At the r2SCAN+rVV10 level, Sn4S5 [I4/m] shows a formation enthalpy of -0.42 eV/atom. At the HSE06 level, Ga5As3Se3 [Cm] (temperature: 300, grain: 20) shows a lattice thermal conductivity (LTC) along the highest-LTC direction, HSE06-BTE, 300 K of 11.49 W/m-K, an isotopically pure mean κL at 300 K (HSE06, BTE) of 10.58 W/m-K, a proportion of heat-carrying phonon scattering due to 4-phonon interactions at 300 K (Peierls-Boltzmann equation, HSE06 hybrid functional) of 6.0 %, a mean free path above which phonons carry half of the heat at 300 K (Boltzmann transport, HSE06) of 149.1 nm, a HSE06 lattice thermal conductivity in the a direction at 300 K from the phonon BTE of 10.66 W/m-K and a phononic thermal conductivity κph parallel to the crystallographic b axis at 300 K from the BTE at the HSE06 level of 9.29 W/m-K. At the r2SCAN level, KNb2S4 [Imm2] shows a shear modulus μ of 30 GPa and a Young's modulus of elasticity of 75 GPa. According to GW (G0W0 from r2SCAN), c-BP has a calculated energy gap of 2.15 eV. Experiment gives BP (F-43m) a band gap of 2.1 eV (zincblende, 300 K).